AlScN2 (P3m1) by PBE+rVV10L -> calculated E_g^dir 3.164 eV
barium antimonate (P-31m), +2.4% biaxial strain in the (0001) plane, other dimensions held by PBE0 -> calculated E_g^dir 4.787 eV
Nb2LaInO7 (I-4m2) by r2SCAN meta-GGA -> calculated E_g^dir 1.611 eV
Cd6S5Se (P3m1), +0.8% biaxial strain in the (10-10) plane by GLLB-SC -> calculated E_g^dir 1.803 eV